First-principles data

Formula	Case	Functional	Remark	¹⁷O C_Q [MHz]
amorphous InGaZnO4 of low density (4.75 g/cm³)	O atom (bonded to 2 Ga and 1 Zn; 2.91 Å from the defect) at an O vacancy (charge 0; the missing O was bonded to 1 In, 1 Ga and 1 Zn; nearest metals In at 1.7 Å, Ga at 1.7 Å, Zn at 2.4 Å, Ga at 3.0 Å and Zn at 3.7 Å)	LAK on r2SCAN geometries	such values missed their lab check; a learned potential made the glass	4.60